Computed values

PBEsol predicts that Br1 F1 O1 Sn2 (space group Cmme) (sheared by +3.6% between the [010] and [001] axes) has a static permittivity of 50.

PBEsol predicts that Al3 As1 B1 P3 (space group Pmm2) (under biaxial strain of -0.75% in the (001) plane) (remark: doubtful) has a static permittivity of 12.

r²SCAN predicts that paraelectric barium monoaluminate (sheared by +3.6% between the [1-100] and [0001] axes) has a static permittivity of 11.

PBEsol gives Ag1 La1 O1 Se1 (space group P4/nmm) (+2% strain along [001], no Poisson relaxation) (remark: doubtful) a static permittivity of 24.

PBEsol gives CsNaOsO4 (space group I-4) (-0.5% biaxial strain in the (100) plane) (remark: doubtful) a static permittivity of 5.

PBEsol+D3(BJ)-ATM gives Al3 In1 O4 (space group Amm2) a static permittivity of 9.

r²SCAN gives Ge1 K2 O4 Zn1 (space group I-4) (fixed K2CdGeO4 cell) a static permittivity of 14.

PBEsol predicts that K2 S3 Se1 Sn1 Th1 (space group Pm) has a static permittivity of 26.

r²SCAN gives Pt2IBr3 (space group P1) (-1% biaxial strain in the (001) plane) a static permittivity of 7.

r²SCAN predicts that BeAg2SnS4 (space group I-4) has a static permittivity of 10.

PBEsol gives C1 Ga1 Li1 (space group F-43m) a static permittivity of 15.

LDA gives F4 In2 Sr1 (space group I4/mmm) a static permittivity of 22.

PBEsol predicts that Al5 C3 N1 (space group P63mc) (under uniaxial strain of +1% in the [11-20] direction) has a static permittivity of 15.

PBEsol gives K2NiF4-type Ca2SiO4 (space group I4/mmm) (-1% biaxial strain in the (100) plane) a static permittivity of 16.

PBEsol gives Ir1 Nb1 Sn1 (space group F-43m) (remark: doubtful) a static permittivity of 32.

PBEsol gives Al3 As2 Cu1 Se2 (space group P-4m2) (remark: doubtful) a static permittivity of 11.

PBEsol gives Ba2SrH3O3Br3 (space group R3) a static permittivity of 10.

SOGGA predicts that lanthanum sesquiselenide (space group R-3c) has a static permittivity of 17.

PBEsol gives In6 O12 W1 (space group R-3) (under uniaxial strain of -3.6% in the [0001] direction) a static permittivity of 43.

PBEsol gives BeSeO4 (space group I-4) a static permittivity of 5.

r²SCAN predicts that scandium vanadate (space group P2/c) (under uniaxial strain of -0.8% in the [010] direction) (remark: doubtful: two programs disagree under PBEsol) has a static permittivity of 41.

PBEsol gives Cs2 I4 Te1 (space group I4/mmm) a static permittivity of 7.

r²SCAN predicts that Ba2 O9 Sr1 Y4 (space group R3) has a static permittivity of 17.

PBEsol predicts that AgCuAl2Se4 (space group I-4) (remark: doubtful) has a static permittivity of 10.